DFT results

PBE0-D3(BJ) predicts that the gas-phase reaction TaCl4(OEt) → TaCl4(OH) + C2H4 (remark: not checked against measurements) has an activation enthalpy at 298 K (one step) of 206.6 kJ/mol and an activation entropy at 298 K and 1 bar (one step) of 4 J/(mol K).